| Crystal | Space group | System | Method | Remark | Surface energy γ [J m⁻²] |
|---|---|---|---|---|---|
| ZnInAlSe₄ | No. 82 | (100) face | r2SCAN meta-GGA | - | 0.5 |
| SrCaMgP₂ | No. 36 | (011) face | r2SCAN+rVV10 | - | 1.0 |
| BiScSe | No. 129 | (001) face | r2SCAN meta-GGA | - | 0.3 |
| double perovskite Sr₂TbRuO₆ | - | (113̄) face | r2SCAN meta-GGA | - | 1.3 |
| Cu2CdSiTeSe3 | Cm | (111) surface | r2SCAN meta-GGA | - | 0.4 |
| Fe₈Al₂Si | No. 12 | (403̄) face | r2SCAN meta-GGA | - | 2.1 |
| Cd₃ZnS₄ | No. 215 | (110) face | r2SCAN meta-GGA | - | 0.5 |
| NbNiGe₂ | No. 129 | (111) face | r2SCAN meta-GGA | - | 1.9 |
| Mn₆Rh₆Ga₃Ge | No. 166 | (0001) face | r2SCAN meta-GGA | - | 1.6 |
| HfZr₂N | No. 20 | (131) face | r2SCAN meta-GGA | - | 2.0 |
| CaCd₂Sb₂ | No. 164 | (101̄2) face | r2SCAN meta-GGA | - | 0.5 |
| ScNiSn | No. 62 | (100) face, spin-paired calculation | r2SCAN meta-GGA | - | 1.4 |
| Mg₂GeO₄ | No. 36 | (130) face | r2SCAN meta-GGA | - | 1.0 |
| Cs₂Li₂TiO₄ | No. 2 | (100) face | r2SCAN meta-GGA | - | 0.4 |
| MgSi₂ | No. 212 | (321) face | r2SCAN meta-GGA | perhaps lowered by a distortion | 0.4 |
| LaMg₅Ga₂ | No. 71 | (121) face | r2SCAN meta-GGA | - | 0.9 |